Calculated properties

Crystal & System & Method & Remark & ⁷³Ge isotropic HF parameter a [MHz] & ⁷³Ge anisotropic hf coupling A$_{aniso}$ (A∥ = A$_{iso}$ + 2A_aniso) [MHz] \\
\hline
diamond-cubic Ge & V$_\text{Ge}$–C$_\text{Ge}$ complex, at the measured lattice, charge -3, spin 1/2, about Cs symmetry, nucleus: Ge with 4 Ge at 2.44 to 2.48 Å, 3.55 Å from the atom with the most spin & HSE06 hybrid DFT & the isotropic part lacks core polarization & -13.4 & -2.57 \\